{"formula": "P21/c monoclinic phase of Hf₀.₅Zr₀.₅O₂ with Nd dopants at 12.5% of cation sites and charge-neutralizing O vacancies at 3.12% of sites", "case": "σ = 0, single SQS configuration, Hf₁₄Zr₁₄Nd₄O₆₂", "xc": "HSE06 on r2SCAN+rVV10 geometries", "remark": "not checked against measurements", "ΔE vs. Pca2_1 [meV per formula unit]": -31.5}
{"formula": "an O vacancy near the interface of amorphous SiO2 on amorphous InGaZnO4", "case": "6.3 Å into the amorphous InGaZnO4 from interface 2, total charge +1, reaction: H in the O vacancy → the vacancy + H on a nearby anion", "xc": "r2SCAN + harmonic transition-state theory", "remark": "one path at one site in one model; only H's modes are counted; no tunnelling; not checked against measurements", "ratio of forward rate constants for H and D, k_f(H)/k_f(D), at 125 °C": 1.8, "ratio of forward rate constants for H and D, k_f(H)/k_f(D), at 400 °C": 1.6, "H/D KIE for the reverse step at 125 °C": 5.0, "H/D KIE for the reverse step at 400 °C": 2.6}
{"formula": "reaction La(SiH₃)Cl₂(g) + e⁻ → LaCl₂(g) + SiH₃⁻(g)", "xc": "B2GP-PLYP-D3(BJ)//ωB97X-D3(BJ)", "remark": "not checked against measurements", "thermochemical onset at 0 K [eV]": 1.07}
{"formula": "gas-phase dissociative electron attachment e⁻ + GaMe2(OEt) → GaMe(OEt)⁻ + CH3", "xc": "CCSD(T)//ωB97X-D3(BJ)", "remark": "not checked against measurements", "thermochemical onset at 0 K [eV]": 1.72}
{"formula": "homonuclear pair of neutral neon atoms in isolation", "case": "lowest-lying state found, measured from the free-atom dissociation limit", "xc": "scalar-relativistic MP2", "remark": "the same calculation in r2SCAN missed its lab check on noble gases' repulsion below 80 eV", "interaction energy ΔE_int at 0.1 Å [eV]": 7648.1, "interaction energy ΔE_int at 0.125 Å [eV]": 5366.5, "interaction energy ΔE_int at 0.15 Å [eV]": 3960.6, "interaction energy ΔE_int at 0.2 Å [eV]": 2396.7, "interaction energy ΔE_int at 0.25 Å [eV]": 1571.5, "interaction energy ΔE_int at 0.3 Å [eV]": 1062.6}
{"formula": "Si0.5Ge0.5(100)-(2×1), with one H on each dimer atom", "case": "O atom (in C5H11O2; bonded to H and C) of reacted tBuCOOH (turned into C5H11O2 (with H from the slab, on Si)), coverage 0.82 per nm²", "xc": "r2SCAN+rVV10", "remark": "one random arrangement of the alloy; other products may be lower", "r(O-H) [Å]": 0.97, "r(O-C) [Å]": 1.40, "Δz above the uppermost heavy atom of the adsorbate-free surface [Å]": 2.4}
{"formula": "interstitial H atom beneath the C54-TiSi₂(111) surface with Si termination", "case": "axes a < b < c, 1.5 H atoms/nm², most stable site up to 2.15 Å deep", "xc": "rev-vdW-DF2", "remark": "the clean surface is partly reconstructed", "vibrational wavenumber of H in the frozen host (lowest of its three modes) [1/cm]": 557, "ν_mid(H) (middle of 3 modes, fixed host) [1/cm]": 1061, "frequency ν of the stiffest of the three localized H modes with the host held fixed [1/cm]": 1492}
{"formula": "Zn/Hf co-substituted GaN in the layered hexagonal phase, kept flat, with cation-site fractions of 16.7% and 16.7%, respectively", "case": "σ = 0, single SQS configuration, Ga₃₂Zn₈Hf₈N₄₈", "xc": "r2SCAN+rVV10", "cell volume per cation [Å³]": 23.29, "c/a axial ratio": 1.379}
{"formula": "gaseous TaCl5(py)", "case": "name: pentachloro(pyridine)tantalum", "xc": "PBE0-D3(BJ)//ωB97X-D3(BJ)", "remark": "not checked against measurements", "vertical IE [eV]": 9.83, "adiabatic ionisation energy [eV]": 9.29, "vertical electron affinity EA_v [eV]": 1.98, "AEA [eV]": 2.19, "vertical detachment energy of the anion [eV]": 2.44}
{"formula": "amorphous In-Ga-Zn oxide (In:Ga:Zn = 5:1:6)", "case": "O atom (neighbours Zn at 1.88 Å (which has 4 O), Zn at 1.92 Å (4 O), In at 2.11 Å (6 O); 3.79 Å from the defect) at an O vacancy holding one H (charge -1; as H on metal; the missing O was bonded to 2 In and 2 Zn; nearest metals Zn at 1.9 Å, In at 2.1 Å, In at 2.1 Å, Zn at 2.5 Å and In at 3.2 Å)", "xc": "r2SCAN ΔSCF", "remark": "not checked against measurements; a learned potential made the glass; it may ionize in a larger cell; metals trap two of the electrons, and in HSE06 such forms are almost never as stable as charge +1; without the cell's charged background, about 0.2 eV higher per unit of positive charge", "O 1s BE shift vs. mean O BE of the defect-free film [eV]": -0.38}
{"formula": "the reaction AlHI2* → AlI2* + H* on Al-terminated Al3Ta(110)", "xc": "optB88-vdW//rev-vdW-DF2", "remark": "this method puts whole depositions too far uphill", "energy of reaction with all species adsorbed separately [eV]": 0.69}
{"formula": "breakdown of surface-bound CH₃ to adsorbed CH₂ and one H adatom on molybdenum (110) precovered with 5.3 × 10¹⁴ CH₃/cm²", "case": "simulation cell of 1.12 nm² in the surface plane", "xc": "rev-vdW-DF2", "d(C–H) at the transition state for the bond being cleaved [Å]": 1.63, "imaginary frequency of the transition state (magnitude, rigid slab) [1/cm]": 932, "q_ads(TS), net Bader charge [e]": -0.82, "ZPE correction to the forward barrier [eV]": -0.13}
{"formula": "bare Ru(0001)", "case": "(cyclopentadienyl)tris(dimethylamido)hafnium adsorbed on a full inhibitor layer of N,N-dimethylaniline (bound by PhNMe2 → C8H10N* + ½ H2; 1.9 per nm²), 1.57 nm² cell", "xc": "rev-vdW-DF2//r2SCAN+rVV10", "remark": "not checked against measurements", "molecular adsorption energy, E(surface + molecule) − E(surface) − E(molecule) [eV]": -0.67}
{"formula": "interstitial H near the Si₃N₄/Si(001) interface", "case": "1.3 Å into the amorphous Si3N4 from interface 2, bonded to 1 N at charge +1, bonded to 1 Si at charge -1, Fermi level at the VBM of Si, against H2 molecules", "xc": "r²SCAN", "remark": "one site in one model; a lower state of another sort isn't counted; the defect moves or rebonds away from this site; not checked against measurements", "formation energy (q = 0) [eV]": 1.49}
{"formula": "Au3Zn", "sg": "Cmce", "case": "r2SCAN structure, axes c < b < a", "xc": "r²SCAN", "Sharvin conductance per unit area through the (111) plane [×10¹⁵ S/m²]": 0.420}
{"formula": "NH₃/NbSi₂(101̄2) (Si-terminated)", "xc": "rev-vdW-DF2", "shortest N-Nb distance (adsorbate N, surface Nb) [Å]": 2.40, "length of the longest N-H bond within the adsorbed species [Å]": 1.03}
{"formula": "β polymorph of Ga₂O₃ (C2/m) with 6.3×10²⁰ molybdenum atoms per cm³ in place of 1.67% of its gallium atoms", "case": "dopants: neutral and periodic, site neighbors: 6 O, lattice: undoped r2SCAN, SOC: off", "xc": "TASK on r2SCAN geometries", "remark": "not checked against measurements", "root-mean-square matrix element for electron scattering by dopants, multiplied by the cell volume, at wavevector transfer 0.56 Å⁻¹ and 0.92 eV from the band edge [eV Å³]": 34}
{"formula": "anatase TiO₂ with 1 Ti replaced by Hf in a supercell of 8 formula units", "case": "P4̄2m, stress-free, parent anatase axes with a ≤ b", "xc": "PBEsol on r2SCAN+rVV10 geometries", "remark": "this method missed its lab check", "optical relative permittivity parallel to a": 6.50, "ε^∞_bb": 6.50, "cc component of the high-frequency dielectric tensor ε_∞": 5.91}
{"formula": "the aqueous equilibrium [CdCl2(H2O)4] ⇌ [CdCl2(OH)(H2O)2]⁻ + H2O + H⁺", "xc": "r2SCAN-D4/SMD//B3LYP-D4 with no outer waters and a literature proton hydration energy", "remark": "the same calculation in ωB97M-V/SMD missed its lab check; the method's mean absolute error on like measurements is 4.0 log units", "−log K_a at 25 °C": 11.4}
{"formula": "aqueous cleavage of the Si-H bond of Si(NH2)3-H (a cluster model of hydrogen-rich nitride or polysilazane) by OH⁻", "case": "3 extra explicit H2O, [etchant] = 1 M, associative pathway", "xc": "LC-ωPBE-D3(BJ)/SMD//B3LYP-D4", "remark": "this method missed its lab check", "Gibbs energy change ΔG for forming the prereaction complex from the separated reactants at 25 °C [kJ mol⁻¹]": 33.8, "ΔG‡(TS1) vs. separated reactants (Si–O formation + H transfer, 25 °C) [kJ mol⁻¹]": 67.7, "ΔG(INT1, adduct) at 25 °C relative to separated reactants [kJ mol⁻¹]": 35.3, "G(TS2) − G(separated reactants) for the Si–H bond-breaking step at 25 °C [kJ mol⁻¹]": 58.1, "free energy of intermediate 2, with the bond cleaved and a new group on the centre, relative to the isolated reactants at 25 °C [kJ mol⁻¹]": 23.4, "ΔG(TS3, H transfer) vs. separated reactants at 25 °C [kJ mol⁻¹]": 28.0}
{"formula": "Li/Nb co-substituted GaN in the layered hexagonal phase, kept flat, with cation-site fractions of 12.5% and 12.5%, respectively", "case": "σ = 0, single SQS configuration, Ga₃₆Li₆Nb₆N₄₈", "xc": "HSE06 on r2SCAN+rVV10 geometries", "remark": "not checked against measurements", "VBM relative to wurtzite, aligned at the anions [eV]": 0.25, "conduction band minimum relative to that of the wurtzite phase, anion-aligned [eV]": 0.20}
{"formula": "surface reaction Al(N(CH₃)₂)3Br(ads) → Al(N(CH₃)₂)3(ads) + Br(ads) on aluminum-terminated γ-TiAl(110)", "xc": "optB88-vdW//rev-vdW-DF2", "remark": "this method puts whole depositions too far uphill", "energy of reaction with all species adsorbed separately [eV]": 0.08}
{"formula": "Si–O bond cleavage in SiF₃-OB(OH)₂ (a borosilicate glass cluster model) by HF in aqueous solution", "case": "3 extra explicit H2O, [etchant] = 1 M, associative pathway", "xc": "r2SCAN-D4/SMD//B3LYP-D4", "remark": "this method missed its lab check; the change with temperature is unreliable", "log10 of the Eyring rate constant per bond (s⁻¹) at 80 °C and 1 M etchant": 7.8}
{"formula": "a single Al adatom at a B step (with a triangular microfacet), with Si in every second site of its edge, of Al(111)", "xc": "transition-state theory on r2SCAN+rVV10", "remark": "this method missed its lab check on barriers; the added element's arrangement is assumed", "rate constant k(25 °C) per path for hops along the step's lower edge [s⁻¹]": 500000, "rate constant k(100 °C) per path for hops along the step's lower edge [s⁻¹]": 1.2e+07, "rate constant k(250 °C) per path for hops along the step's lower edge [s⁻¹]": 4.5e+08, "rate constant k(400 °C) per path for hops along the step's lower edge [s⁻¹]": 3.4e+09}